crystal	space group	case	functional	remark	result
Tb3ScS6	R3	compare: structure	DFT-PBE	4f levels left out	volume per atom (PBE) 24.69 Å³/atom; ΔE_f (PBE) -2.019 eV/atom
TcSe₂O₆	Pa3̄, No. 205	-	DFT-r2SCAN	-	calculated density 4.39 g/cm³; E_compound − E_competing phases -43 meV per atom; E_coh 4.22 eV/atom
CdZnI4	Pm	-	DFT-HSE06	-	calculated VBM–CBM gap 1.57 eV
PbLi₂O₂	Imm2, No. 44	-	HSE06+D3	-	mean atomic volume 11.3 Å³/atom